Calculated properties

crystal  space group  system  theory  E_surf [J m⁻²]
rhombohedral Ca4Pt2Pd(10-11) surface  #166  thickness t = 8.3 Å  DFT-r2SCAN  0.90